Calculated properties

DFT-LDA gives W₄MoN₅ in P-6m2, #187 a theoretical band gap of 0.00 eV.